First-principles data

| compound | symmetry | case | method | calculated electronic band gap [eV] | experiment |
|---|---|---|---|---|---|
| Ta$_2$O$_5$ | No. 65 | P = 6 GPa | vdW-DF2 | 2.10 | Ta2O5 (phase not stated) at ambient pressure: band gap 4.2 eV (300 K) |
| Ca2SSe | R-3m | +1.5% uniaxial strain along [0001] | PBEsol+SOC | 1.89 | - |
| LiScPtSn | No. 216 | (001) in-plane biaxial strain of +3% | DFT-r2SCAN | 0.80 | - |
| LiSn$_2$I$_5$ | No. 5 | +2% strain along [100], no Poisson relaxation | HSE12s+SOC | 1.60 | - |
| Sr$_2$AgCuSe$_4$ | No. 12 | - | DFT-HSE06 | 0.55 | - |
| CsNaAg$_2$Te$_2$ | No. 164 | - | DFT-HSE06 | 1.35 | - |
| ScTaN2O | Pmc21 | on the lattice of YTaN2O | MN12-SX | 2.36 | - |
| MgAl2O4 spinel | Fd-3m | - | HSEsol | 7.10 | - |
| LaIn$_2$Al | No. 123 | - | HSE12s | 0.00 | - |
| ZrAuIn | No. 216 | - | DFT-r2SCAN | 0.59 | - |
| Nb$_2$Pd | No. 140 | (001) in-plane biaxial strain of -1.6% | DFT-r2SCAN | 0.00 | - |
| AgZn$_2$InO$_4$ | No. 121 | - | DFT-HSE06 | 1.20 | - |